C₁₃H₆Cl₂N₃O₂ (P2₁/c, No. 14), (001) plane strained biaxially by -4.5% by HSE06+D3 -> longest distance from N to its first shell of neighbours 1.157 Å
C₁₀H₁₀Cl₂HgN₆O₂ (P1̄, No. 2), 1.5 GPa by HSE06+D3 -> longest distance from N to its first shell of neighbours 1.329 Å, change in volume -9.452 %
VNO₂F₆ (Cmmm, No. 65), 1 GPa by HSE06+D3 -> longest distance from N to its first shell of neighbours 1.121 Å, change in volume -5.373 %
C₁₂H₁₀Cl₂HgN₂O₄ (P1̄, No. 2) by r²SCAN+D3(BJ) -> longest distance from N to its first shell of neighbours 1.338 Å
C₅H₆N₂O₅ (P1̄, No. 2), 2 GPa by rVV10 -> longest distance from N to its first shell of neighbours 1.046 Å, change in volume -9.151 %
CClN (Pmmn, No. 59), 4.5 GPa by HSE06+D3 -> longest distance from N to its first shell of neighbours 1.155 Å, change in volume -25.68 %
YSc2Hf3N6 (C2/m), +1% biaxial strain in the (010) plane by r2SCAN -> longest distance from N to its first shell of neighbours 2.388 Å, strain normal to the (010) plane -0.506 %
C₁₈H₈N₄Te₂ (C2/m, No. 12), (001) plane strained biaxially by -1% by r²SCAN+D3(BJ) -> longest distance from N to its first shell of neighbours 1.364 Å, strain normal to the (001) plane 0.389 %